Calculated properties

An O atom (bonded to 2 In, 1 Ga and 1 Zn; 3.25 Å from the defect) at an O vacancy (charge 0; the missing O was bonded to 1 In, 2 Ga and 1 Zn; nearest metals In at 1.2 Å, Ga at 1.7 Å, Ga at 2.3 Å, Zn at 2.6 Å and In at 3.6 Å) in amorphous InGaZnO4 (cooled at 270 K/ps) was studied in r2SCAN meta-GGA (remark: such values missed their lab check; a learned potential made the glass), where its quadrupole coupling C_Q of ¹⁷O equals 2.15 MHz and its field-gradient asymmetry η equals 0.70.